## PdAs2 in Pa-3, (001) surface, 6.1 Å film
r2SCAN results
remark: doubtful: it includes the strain energy of another functional's geometry
surface energy σ: 0.75 J/m2

## C2GeSi3 in I-4m2, tetragonal, (100) face, 9.8 Å thick film
MACE-MPA-0 (machine-learned potential) results
surface energy σ: 1.47 J/m2

## delta-hafnium nitride, (001) face, 13.6 Å thick film
PET-OMAD-S (machine-learned potential) results
surface energy σ: 1.42 J/m2

## Ag2CeYSe4 in C2/m, (100) surface, 12.3 Å film
PBEsol results
surface energy σ: 0.21 J/m2

## GeO4Si in P2_1/c, monoclinic, (001) face, 9.4 Å thick film
PBEsol+D3 results
remark: doubtful: it includes the strain energy of another functional's geometry
surface energy σ: 2.25 J/m2

## Bi2GaIn in P4_2/nmc, tetragonal, (001) face, 9.9 Å thick film
SevenNet-l3i5 (machine-learned potential) results
surface energy σ: 0.11 J/m2

## KH in Fm-3m, (001) surface, 22.4 Å film
PW91 results
remark: doubtful: it includes the strain energy of another functional's geometry
surface energy σ: 0.13 J/m2

## TaNb2P3 in P-6m2, (11-20) surface, 6.7 Å film
PBE results
surface energy σ: 2.36 J/m2

## W in Im-3m, (111) surface, 4.6 Å film
PET-MAD-S 1.6 (machine-learned potential) results
surface energy σ: 3.94 J/m2
lab value: W (Im-3m): mean surface energy 2.9 J/m² (crystal-vapour)

## CoIrSi4 in R-3m, rhombohedral, (11-20) face, 3.9 Å thick film
PBEsol results
surface energy σ: 1.67 J/m2

## lanthanum niobate in I4_1/a, tetragonal, (001) face, 5.7 Å thick film
PBEsol results
surface energy σ: 0.70 J/m2

## CrTaC2 in R-3m, (10-10) surface, 4.4 Å film
PW91 results
remark: doubtful: it includes the strain energy of another functional's geometry
surface energy σ: 3.04 J/m2